Calculated properties

| Compound | Space group | System | Method | Result |
|---|---|---|---|---|
| MnAlSn | Pnma | -1.6% biaxial strain in the (001) plane | HSE06 hybrid DFT | longest distance from Mn to its first shell of neighbours 3.273 Å; strain normal to the (001) plane 1.805 % |
| MnO | Cmc21 | -3% biaxial strain in the (001) plane | HSE06 hybrid DFT | longest distance from Mn to its first shell of neighbours 2.033 Å; strain normal to the (001) plane 3.163 % |
| FeMn3B2 | Fmm2 | +1% biaxial strain in the (001) plane | r2SCAN meta-GGA | longest distance from Mn to its first shell of neighbours 2.688 Å; strain normal to the (001) plane -1.209 % |
| MnCoNi4 | Pmm2 | at 20 GPa | r2SCAN meta-GGA | longest distance from Mn to its first shell of neighbours 2.475 Å; change in volume -8.300 % |